Simulation summary

O vacancy with two H inside, in amorphous InGaZnO (cation ratio In:Ga:Zn = 1:1:2), mean over sites, Fermi level at the conduction band minimum, against ½O2 and ½H2
functional: DFT-HSE06
remark: a learned potential made the glass; not checked against measurements
formation energy of the defect in the +2 charge state: 2.82 eV
formation energy of the defect in the 0 charge state: 3.54 eV

near-interface H_i at the GaN(0001)/Al2O3 interface, 4.6 Å into the amorphous Al2O3 from interface 2, the N face, (000-1), of GaN against Al2O3, bonded to 1 O at charge +1, bonded to 1 Al at charge -1, Fermi level at the VBM of GaN, against H2 molecules
functional: DFT-HSE06
remark: one site in one model; not checked against measurements
formation energy, charge state 0: 2.47 eV
formation energy, charge state -1: 3.60 eV

F interstitial in an amorphous Ga-Zn mixed oxide (Ga:Zn = 1:1 by moles of metal), at a site where it rests at charge -1 as a fluoride ion, with F bonded to Ga at 1.88 Å, Zn at 2.15 Å, Fermi level at the conduction band minimum, against ½F2
functional: HSE06 (relaxed in HSE06)
remark: a learned potential made the glass; not checked against measurements; one site in one model
formation energy of the defect in the -1 charge state: -3.85 eV

CHCCHCHC adsorbed on C49 TiSi2(021) with Si termination (a < c < b setting)
functional: rev-vdW-DF2
remark: this method missed its lab check
formation energy referenced to gas-phase CH4 and H2: 5.49 eV

star-C4 adsorbed on Ni/Si-terminated NiSi(111), star-C4: three bare carbon atoms around a fourth
functional: rev-vdW-DF2
remark: this method missed its lab check; the surface itself rearranges
formation energy referenced to gas-phase CH4 and H2: 8.10 eV

CH3CHC(O)CHCCHC adsorbed on Ru(0001)
functional: r2SCAN+rVV10//rev-vdW-DF2
remark: the same calculation in rev-vdW-DF2 missed its lab check
formation energy taking CH4(g), H2O(g) and H2(g) as reference states: 6.43 eV

CH2CH/TiSi(210) adsorption system (Si-terminated surface, crystal axes chosen so that b < c < a)
functional: RPBE//rev-vdW-DF2
remark: the same calculation in rev-vdW-DF2 missed its lab check
formation energy referenced to gas-phase CH4 and H2: 2.48 eV

N(CH3)2-precovered Mo(110) (2.7 N(CH3)2 per nm²) with adsorbed NH2, 1.12 nm² cell
functional: optB88-vdW//rev-vdW-DF2
remark: the same calculation in rev-vdW-DF2 missed its lab check on clean surfaces
formation energy referenced to gas-phase NH3 and H2: -1.24 eV
shift in adsorption energy vs. the clean surface (positive if weaker): 0.02 eV

an interstitial O2 molecule in amorphous InGaZnO4 (cooled at 270 K/ps), mean over sites beside voids, Fermi level at the conduction band minimum, against O2 gas
functional: DFT-HSE06
remark: a learned potential made the glass; not checked against measurements, and a related check on crystals missed; without dispersion
formation energy of the defect in the 0 charge state: 0.76 eV
formation energy of the defect in the -1 charge state: -0.01 eV
formation energy of the defect in the -2 charge state: -0.40 eV

SiH adsorbed on Si-terminated CoSi2(111)
functional: RPBE//rev-vdW-DF2
remark: the same calculation in rev-vdW-DF2 missed its lab check
formation energy referenced to gas-phase SiH4 and H2: -0.57 eV

CCCC on the mixed aluminum/scandium-terminated Al3Sc (111) surface
functional: optB88-vdW//rev-vdW-DF2
remark: the same calculation in rev-vdW-DF2 missed its lab check
formation energy referenced to gas-phase CH4 and H2: 6.75 eV

AlCl3F on the mixed aluminum/rhodium-terminated RhAl (110) surface
functional: RPBE//rev-vdW-DF2
remark: the same calculation in rev-vdW-DF2 missed its lab check; some starts fell apart, so it may be short-lived
E_form using solid Al and HCl, HF and H2 gases as references: -4.87 eV

TaSi2 (space group P6_222), neutral silicon vacancy (VSi)
functional: RPBE on r2SCAN geometries
remark: not checked against measurements
formation energy relative to bulk Si: 1.81 eV

BO adsorbate on the silicon-terminated (112) face of tetragonal-phase MoSi2
functional: RPBE//rev-vdW-DF2
remark: the same calculation in rev-vdW-DF2 missed its lab check
formation energy taking BH3(g), H2O(g) and H2(g) as reference states: -1.16 eV

CCHCHC adsorbed on the Ir(111) surface precovered with 3.9 × 10^14 O atoms/cm², 1.03 nm² cell
functional: rev-vdW-DF2
remark: this method missed its lab check on clean surfaces
formation energy referenced to gas-phase CH4 and H2: 4.22 eV
shift in adsorption energy vs. the clean surface (positive if weaker): 0.46 eV

CH2CHC on N-terminated ε-TaN(10-11)
functional: rev-vdW-DF2
remark: this method missed its lab check
formation energy referenced to gas-phase CH4 and H2: 2.02 eV